Formula; Symmetry; System; Method; Electron affinity (EA) [eV]
Hg2SeTe; P3m1; (11-20) surface, 4.5 Å film; PBE+D3(BJ); 3.4
hexagonal InScO₃; P6₃/mmc, #194; (101̄0)-oriented surface, 12.0 Å thick film; DFT-PBE; 4.0
tetragonal YSc₂InN₄; I4̄m2, #119; (100)-oriented surface, 11.6 Å thick film; HSEsol; 2.4
InN; -; (101̄0)-oriented film, approx. thickness 12 Å, Ga instead of the outermost In; DFT-PBEsol; 5.1
rhombohedral TaSiC₂; R3m, #160; (112̄0)-oriented surface, 6.4 Å thick film; DFT-PBE; 4.1
Mg2SSe; R-3m; (11-20) surface, 9.4 Å film; DFT-PBE; 3.7
CaC₂-I; I4/mmm, #139; (110)-oriented surface, 8.1 Å thick film; PBEsol+D3; 3.5
Al2Si2O7; -; (001) film, about 9 Å thick (on the ordered crystal's own axes); PW91; 2.1